crystal & system & functional & remark & isotropic ¹¹⁵In hyperfine coupling a [MHz] & axial ¹¹⁵In hyperfine coupling b (A∥ = a + 2b) [MHz] \\
\hline
c-In$_2$O$_3$ & H$_{i}$–F$_{i}$, charge +1, spin 1/2, about C1 symmetry, nucleus: In with 5 O at 2.10 to 2.21 Å and 1 F at 2.14 Å, 4.38 Å from the atom with the most spin & PBEsol on HSE06 geometries & the defect's images may have set the spin's place; the isotropic part lacks core polarization & -101 & 4.44 \\